## IrO₆RhSr (P312)
MACE-MPA-0 (machine-learned potential) results
energy of formation: -1.4 eV/atom

## ordered Ga₀.₅Al₀.₅BP₂ (Pm)
r2SCAN+SOC results
hole mass (harmonic mean over directions): 0.299 m_e